Computed values

barium bismuth sulfide (BaBi2S4) (Pnma)
functional: HSE06 hybrid DFT
magnetic moment: 0.00 μB/atom

sodium copper oxide (NaCuO2) (P21/c), (100) face
functional: r²SCAN+U+rVV10
ionization potential: 6.02 eV

lithium magnesium chloride (Li2MgCl4) (Cmmm)
functional: r²SCAN+rVV10
shear modulus: 19 GPa
Young's modulus: 48 GPa

Sm5ZrN6 (P63/mmc), (0001) surface
functional: r2SCAN meta-GGA
surface energy: 1.95 J/m2

lutetium magnesium nickel oxide (Lu2MgNiO6) (P21/c), (112) face, on: anion
functional: r²SCAN+U
adsorption energy of H on an anion: -2.69 eV

Sr4AcAsSe4 (I4/m)
functional: r²SCAN+rVV10
bulk modulus: 49 GPa

lanthanum thorium zirconium nitride (La6ThZr7N14) (R-3)
functional: r2SCAN meta-GGA
volume: 14.6 Å³/atom

bismuth gold oxide (BiAuO3) (Pnma)
functional: HSE06+D3
computed least direct gap: 2.04 eV
computed band gap with spin-orbit coupling: 2.08 eV
density: 10.59 g/cm³
energy above competing phases: 71 meV/atom